First-principles data

With r²SCAN, we obtain for ZrCo5NiGe6 (Cmm2, no. 35) (-1% equibiaxial strain in (010)) a magnetic moment of 0.06 μ_B/atom.
With GGA-PBEsol, we obtain for TiCoCu (I4mm) a magnetic moment of 0.11 μ_B/atom.